[r2SCAN, quasi-harmonic to first order] YAl₂C₂ [P3̄m1, No. 164]: mean linear thermal expansion at 300 K by r2SCAN = 7.4 10⁻⁶/K, mean linear thermal expansion from 300 to 1000 K by r2SCAN = 9.1 10⁻⁶/K, mean Grüneisen parameter at 300 K by r2SCAN = 1.42, thermal pressure coefficient at 300 K by r2SCAN = 3.39 MPa/K
[DFT (r2SCAN)] RbAlF₄ [P4/mbm, No. 127]: net moment = 0.00 μB/atom
[DD-RSH-CAM with spin-orbit coupling] Tl₂SnBr₂F₄ [C2/m, No. 12]: theoretical band gap = 5.70 eV
[DFT (r2SCAN)] RbPd₅TlTe₂ [P4/mmm, No. 123]: resistivity at 300 K of a square wire 8 nm wide in r2SCAN = 29.5 μΩ cm
[DFT (r2SCAN)] MgAs₂O₄ [P2₁/c, No. 14]: mean mass of the heavier carrier = 5.01 mₑ, ratio of the heavier carrier's mean mass to the lighter one's = 4.15
[DFT (PBEsol)] Sc₃Be₄B₄ [I4/mmm, No. 139]: volume = 10.2 Å³/atom
[DFT (r2SCAN)] HfIrGe [Pnma, No. 62]: net moment = 0.00 μB/atom
[DFT (r2SCAN)] Li₅Nd₉Ti₁₆O₄₈ [Pm, No. 6]: static permittivity = 49.6